## clean m-HfO2(-111), surface Hf atom (bonded to 6 O, and to N of the adsorbate; 0.8 Å below the adsorbate-free surface's top heavy atom; one of 2 alike) beside intact adsorbed HfCp(NMe2)3, θ = 0.76 nm⁻²
HSE06 ΔSCF on r2SCAN+rVV10 geometries results
remark: its lab check passed, but had no case like this; less sure for a transition metal in a compound
hafnium 4f7/2 core-electron binding energy shift (ΔCEBE) from the same level in the substrate: -0.24 eV